r²SCAN+U run on Gd₂CuTiO₆ [#14] (remark: without LO-TO splitting) finished: highest-frequency Γ mode without LO–TO splitting = 727 cm-1
HSEsol run on La₂YTa₂SbO₁₂ [#15] (remark: without LO-TO splitting) finished: highest-frequency Γ mode without LO–TO splitting = 830 cm-1
r2SCAN meta-GGA run on pyrochlore La₂Ti₂O₇ (remark: without LO-TO splitting) finished: highest-frequency Γ mode without LO–TO splitting = 716 cm-1
r2SCAN meta-GGA run on ordered Sr₂Ge₀.₅Si₀.₅B₂O₇ [#1] (remark: without LO-TO splitting) finished: highest-frequency Γ mode without LO–TO splitting = 1416 cm-1
HSE06 hybrid DFT run on KAs₈O₁₂(AsF₆) [#47] (remark: without LO-TO splitting) finished: highest-frequency Γ mode without LO–TO splitting = 846 cm-1
HSEsol run on ordered CuBSe₁.₅S₀.₅ [#31] (remark: without LO-TO splitting) finished: highest-frequency Γ mode without LO–TO splitting = 742 cm-1